PBEsol run on tetragonal indium bismuthide (No. 129) (remark: doubtful: it relaxed to a cell whose proportions differ from the given one's by over 8%) finished: energy of formation = -0.01 eV/atom